Simulation summary

CaAl4S7 (Pmn21), interstitial S; r²SCAN with HSE06 band edges (remark: further charges may be stable); zero phonon line (hole capture at charge -2): 2.34 eV; relaxation energy (hole capture at charge -2): 0.64 eV; mean phonon energy (hole capture at charge -2): 28 meV; lower bound on the Huang Rhys factor (hole capture at charge -2): 22.7; classical barrier to nonradiative capture (hole capture at charge -2): 1.12 eV; emission peak if radiative (hole capture at charge -2): 1.69 eV
Rb2S2 (P-62m, #189), As-for-S substitution, 4h (1/3, 2/3, z) site with z = 0.18; r²SCAN+rVV10 with HSE06 band edges; zero phonon line (hole capture at charge -1): 2.05 eV; relaxation energy (hole capture at charge -1): 0.49 eV; mean phonon energy (hole capture at charge -1): 28 meV; lower bound on the Huang Rhys factor (hole capture at charge -1): 17.6; classical barrier to nonradiative capture (hole capture at charge -1): 1.26 eV; emission peak if radiative (hole capture at charge -1): 1.57 eV